Computed values

| Compound | Space group | System | Theory | Remark | Result |
|---|---|---|---|---|---|
| AgF3 | No. 204 | neutral O_{i}, supercell of 32 atoms | PBEsol | - | DOS near E_F (about ±0.4 eV) 0.323 states/eV per atom |
| LaZn2Al2 | No. 139 | neutral Zn_{La}, supercell of 25 atoms | HSE06 | - | DOS near E_F (about ±0.4 eV) 0.275 states/eV per atom |
| ThAsS | No. 129 | - | MS2 | doubtful | DOS near E_F (about ±0.4 eV) 0.382 states/eV per atom |
| Zr4Co4AlGa | No. 12 | - | BEEF-vdW | - | DOS near E_F (about ±0.4 eV) 0.950 states/eV per atom |
| Mo4CP | No. 97 | - | r²SCAN+rVV10 | - | DOS near E_F (about ±0.4 eV) 0.637 states/eV per atom; mixing enthalpy with respect to I4/mcm Mo2P and I4/mcm Mo2C 123.1 meV per atom |
| 4Hb-TaSe2 | P63/mmc | Ti substituting for Ta (site 2 of 2), 1 in 12 | r²SCAN+D3(BJ) | - | DOS near E_F (about ±0.4 eV) 0.422 states/eV per atom; spin polarisation in the vicinity of the Fermi level -2.30 %; largest on-site spin moment 0.629 μB |
| La2Pd4InGe3 | No. 115 | neutral V_{Ge} (4-fold site), supercell of 30 atoms | r²SCAN+SOC | - | DOS near E_F (about ±0.4 eV) 0.625 states/eV per atom |
| Sc3MoN4 | P2/c | - | r²SCAN | - | DOS near E_F (about ±0.4 eV) 0.184 states/eV per atom |
| Ti8C6SbAs | No. 10 | - | PBEsol | - | DOS near E_F (about ±0.4 eV) 0.537 states/eV per atom; mixing enthalpy with respect to R-3m Ti4C3As and R-3m Ti4C3Sb 7.980 meV per atom |
| Ti8SiC3 | No. 166 | Zr_{Ti} (3-fold site), 1 out of 16 | r²SCAN | - | DOS near E_F (about ±0.4 eV) 0.641 states/eV per atom |
| beta-Ti3Au | Pm-3n | Pb substituting for Au, 1 in 8 | PBEsol | - | DOS near E_F (about ±0.4 eV) 1.036 states/eV per atom |
| TiMoCoAl | No. 216 | - | r²SCAN | - | DOS near E_F (about ±0.4 eV) 0.582 states/eV per atom; spin polarisation in the vicinity of the Fermi level 10.68 %; largest on-site spin moment 1.839 μB |
| BaZn3Al4 | No. 123 | Ga_{Al}, 1 out of 16 | PBEsol | - | DOS near E_F (about ±0.4 eV) 0.348 states/eV per atom |
| La3Rh2 | No. 148 | Hf_{La} (4-fold site), 1 out of 18 | PBEsol | - | DOS near E_F (about ±0.4 eV) 0.826 states/eV per atom |
| NbTi2Si3C6 | No. 156 | - | HSE06 | - | DOS near E_F (about ±0.4 eV) 0.202 states/eV per atom |
| Sc10Ag8SnSi | No. 139 | - | vdW-DF3-opt2 | - | DOS near E_F (about ±0.4 eV) 1.022 states/eV per atom |